First-principles data

formula, symmetry, system, method, result
β-gallium oxide, #12, "rhenium-for-gallium substitution (Re(Ga)), q = +3, S = 1/2, 6-fold coordinated Ga site with a mean O–Ga distance of 2.00 Å, approximate Cs symmetry", HSE06 hybrid DFT, net spin on all the Ga atoms 0.04 electrons; net spin on all the O atoms 0.21 electrons; net spin on all the Re atoms 0.75 electrons
alpha-gallium nitride, -, "lithium–manganese complex (Li(Ga)–Mn(Ga)), charge state -2, S = 2, approximately Cs symmetry", DD-PBE0 on HSE06 geometries, net spin on all the Ga atoms 0.12 electrons; net spin on all the Li atoms 0.00 electrons; net spin on all the Mn atoms 3.81 electrons; net spin on all the N atoms 0.08 electrons